Computed values

With DFT-PBE, we obtain for a (001)-oriented surface of C54-titanium disilicide (8.5 Å thick film) (remark: doubtful: it includes the strain energy of another functional's geometry) a surface energy of 1.9 J/m².
With SevenNet-l3i5 (machine-learned potential), we obtain for a (001)-oriented surface of Sr2AgO4 (space group I4/mmm) (12.5 Å thick film) a surface energy of 0.6 J/m².